Er3Pt4 [R-3], (11-20) surface by r2SCAN meta-GGA -> surface formation energy 1.3 J/m²
CuGaSe₂ containing 10^16 Be atoms/cm³, grown at 950 °C, anion richness 1 (0 = anion-poor, 1 = anion-rich) and copper share 0.88 by VASP (PBEsol with hybrid band edges) -> log10 of the free hole concentration p in cm⁻³ 18.53, log10 of the number of compensating elementary charges per cm³ 20.64, supersaturation expressed as a chemical potential difference -1.25 eV
Dy₅Pd₂Cd [I4/mcm] by r2SCAN meta-GGA -> volumetric mass density 9.26 g/cc, energy relative to competing phases 38 meV per atom, N(EF) 0.94 per eV per atom
Rh₃In₃Sn₄ [Im3̄m], (110) face by r2SCAN meta-GGA -> surface formation energy 1.0 J/m²
IrB [P6₃/mmc] by DFT (PBE) -> net magnetic moment μ 0.0 μB/atom
PaPt₃Ge [P4/nmm] by r2SCAN meta-GGA -> volume per atom 19 Å^3/atom
antiperovskite Mg3AsN [Pm-3m] by HSE06 hybrid DFT -> computed minimum direct band gap 2.31 eV
LiLa₂CCl₂ [P3̄m1] by r2SCAN meta-GGA -> ΔHf -1.5 eV per atom
CsNiRu₂As₃ [Immm], (001) face, no spin by r2SCAN+rVV10 -> workfunction 1.8 eV
Sr₃PO₄N [P6₃mc] by an estimate of Eu²⁺'s light (r2SCAN+U ΔSCF and a learned potential's force constants) -> estimated energy difference between the Eu(II) absorption and emission maxima 0.38 eV, predicted full width at half maximum of Eu²⁺ emission at 300 K 253 meV
Ra₂BaTiO₅ [C2/m] by r2SCAN meta-GGA -> ⟨γ⟩_Wulff 0.55 J/m², surface area fraction of the dominant form on the equilibrium crystal shape 47 %, flatness of the equilibrium crystal habit 1.66, crystal elongation from the Wulff construction 1.11, sphericity of the Wulff shape 0.82, formation energy ΔEf for a 5 nm crystallite -2.961 eV per atom
Ru2VSi [Fm-3m], (110) surface by DFT (PBE) -> surface formation energy 2.0 J/m²
ScIrAs [P4/nmm], (001) surface by r2SCAN+rVV10 -> surface formation energy 0.9 J/m²
NaPdGa [P4/nmm], (001) face by r2SCAN+rVV10 -> surface formation energy 0.3 J/m²
Y₃O₄I [Cmcm] by r2SCAN meta-GGA -> volume per atom 18 Å^3/atom
Pd3Bi2S2 [I213], (100) surface by r2SCAN meta-GGA -> surface formation energy 0.6 J/m²
Nd4Ti3O12 [R-3] by r2SCAN meta-GGA (remark: 4f moments left out) -> net magnetic moment μ 0.0 μB/atom
STF-type SiO2 at 336 K and 8 bar, 20% Xe in Kr, emptied to 0.02 bar by our DFT code (PBE-D4) -> adsorption working capacity 1.09 mmol/g
PtIn [P6₃/mmc] by r2SCAN meta-GGA -> volumetric mass density 12.66 g/cc, energy relative to competing phases -34 meV per atom, cohesive energy of the solid 4.67 eV per atom, N(EF) 0.30 per eV per atom
KBaBN₂ [Cmcm] by DFT (PBE) -> net magnetic moment μ 0.0 μB/atom
TaP₂ [C2/m], (101̄) face by r2SCAN meta-GGA -> surface formation energy 1.4 J/m²
Co2TiGe [Fm-3m], (110) surface by RPBE -> H adsorption energy (RPBE) -0.68 eV, N adsorption energy (RPBE) -1.38 eV, hydrogen adsorption energy minus nitrogen adsorption energy calculated with the RPBE functional 0.70 eV
TaVO₅ [Pnma] by r2SCAN meta-GGA -> modulus of elasticity in shear 48 GPa, Young's modulus (Y) 127 GPa
Pt3In/Re/Rh(111) at +2% strain, 50 °C by RPBE harmonic vibrations -> metal–CO stretching frequency for on-top CO 436 1/cm, atop CO C-O stretch 2044 1/cm
La₃Ta₂N₆ [I4/mmm] by r2SCAN meta-GGA -> volumetric mass density 8.57 g/cc, cohesive energy of the solid 6.77 eV per atom, N(EF) 0.16 per eV per atom
Be₃Al₂Si₆O₁₈ beryl by DFT (PBEsol) -> net magnetic moment μ 0.0 μB/atom
YAuTe [F4̄3m] by r2SCAN+rVV10 -> net magnetic moment μ 0.0 μB/atom
SrYPd₂ [R3] by DFT-LDA -> volumetric mass density 6.89 g/cc, N(EF) 0.44 per eV per atom
Ca3TeO6 [P21/c], gap: HSE06, wavelength: 589, thickness: 500 by an independent-particle absorption spectrum (r2SCAN, shifted to HSE06's gap) -> νd 50.7
zinkosite (ZnSO₄) by r2SCAN+rVV10 -> EST(h⁺) 0.84 eV, self-trapped hole (STH) level above Ev 2.51 eV
delafossite CuAlO₂ [R3̄m], start: r²SCAN by G₀W₀@r2SCAN -> min. Eg^dir (G0W0, r2SCAN start) 3.23 eV, smallest vertical gap minus band gap by single-shot GW on r2SCAN orbitals 0.11 eV
Al₃Li containing 5.5% beryllium in place of lithium by DFT (PBE) -> γ_APB (glide plane) 72 mJ/m², APB energy on the cross-slip plane 52 mJ/m², relative lattice constant change Δa/a due to the solute -0.709 %, site-swap energy 0.00 eV